DFT results

PBEsol on HSE06 geometries run on rutile tin(IV) oxide, Hg replacing Sn (Hg_Sn), charge 0, spin 1, about D2h symmetry, nucleus: Hg with 6 O at 2.13 to 2.17 Å, part of the defect and with the most spin (remark: the isotropic part lacks core polarization) finished: isotropic ¹⁹⁹Hg hyperfine coupling a = -588 MHz, anisotropic ¹⁹⁹Hg hyperfine constant b (A∥ = a + 2b) = -14.5 MHz